First-principles data

- orthorhombic ordered Al₀.₈₇₅Ga₀.₁₂₅P₀.₅As₀.₅ in Pmm2, Ge atom occupying an As lattice site (next to 4 Al), dopant: Ge, 25%: SCAN calculated maximum bandgap in the neighbourhood of the Fermi energy 0.865 eV, calculated ε(lowest unoccupied) − ε(highest occupied) 0.000 eV